DFT results

CaSnTa2O7 (Imma) was studied in PBE0 (remark: doubtful: it includes the strain energy of another functional's geometry), where its Ca2Ta2O7–Sn2Ta2O7 mixing energy (Fd-3m endmembers as reference) equals -5.194 meV atom⁻¹.